Simulation summary

gas-phase dissociative ionization e⁻ + nPrOH → CH3CH2CHOH + H⁺ + 2 e⁻, parent molecule: 1-propanol / ωB97M-V//ωB97X-D3(BJ) / thermodynamic threshold (T = 0 K) 17.45 eV
the gas-phase ion-pair formation e⁻ + GeMeI2 → GeMeI⁺ + I⁻ + e⁻ / B2GP-PLYP-D3(BJ)//ωB97X-D3(BJ) (remark: not checked against measurements) / thermodynamic threshold (T = 0 K) 6.98 eV
the gas-phase dissociative electron attachment e⁻ + H2Se → SeH + H⁻ / CCSD(T)//ωB97X-D3(BJ) (remark: not checked against measurements) / thermodynamic threshold (T = 0 K) 2.57 eV
gas-phase dissociative ionization e⁻ + CF2=CFCH=CH2 → CH2CCFCF2⁺ + H + 2 e⁻, parent molecule: 1,1,2-trifluoro-1,3-butadiene / r2SCAN-D4//ωB97X-D3(BJ) / thermodynamic threshold (T = 0 K) 11.74 eV
gas-phase electron-impact dissociative ionization MoSCl2 + e⁻ → Cl⁺ + MoSCl + 2e⁻ / CCSD(T)//ωB97X-D3(BJ) (remark: not checked against measurements; some of this molecule's thresholds have a large triples correction) / thermodynamic threshold (T = 0 K) 17.00 eV
gas-phase dissociative electron attachment e⁻ + BCl(OEt) → BCl⁻ + OEt / ωB97M-V//ωB97X-D3(BJ) (remark: not checked against measurements; a structure keeps a stray imaginary mode) / thermodynamic threshold (T = 0 K) 4.12 eV
the gas-phase dissociative electron attachment e⁻ + CuS → Cu⁻ + S / PBE0-D3(BJ)//ωB97X-D3(BJ) (remark: not checked against measurements) / thermodynamic threshold (T = 0 K) 1.79 eV
the gas-phase dissociative ionization e⁻ + ReO2Me → ReO2 + CH3⁺ + 2 e⁻ / r2SCAN-D4//ωB97X-D3(BJ) (remark: not checked against measurements) / thermodynamic threshold (T = 0 K) 13.43 eV
gas-phase negative ion formation via e⁻ + NbOCl → NbO + Cl⁻ / r2SCAN-D4//ωB97X-D3(BJ) (remark: not checked against measurements) / thermodynamic threshold (T = 0 K) 0.95 eV
gas-phase negative ion formation via e⁻ + CH2BrI → CH2Br + I⁻ / r2SCAN-D4//ωB97X-D3(BJ) (remark: not checked against measurements) / thermodynamic threshold (T = 0 K) -1.03 eV
BCl3⁻ + AsH3⁺ ion-pair channel of gas-phase BCl3(AsH3) under electron impact / ωB97M-V//ωB97X-D3(BJ) (remark: not checked against measurements) / thermodynamic threshold (T = 0 K) 9.22 eV
I⁻ formation via the gas-phase ion-pair process VI + e → I⁻ + V⁺ + e / ωB97M-V//ωB97X-D3(BJ) (remark: not checked against measurements) / thermodynamic threshold (T = 0 K) 6.59 eV